- Ga2Ti5N3 (space group R-3m), partner: Cu(111), face: (0 0 1): a learned potential, on a structure that it relaxed and DFT didn't work of adhesion to Cu(111) by a learned potential, on a structure that it relaxed and DFT didn't 4.03 J/m²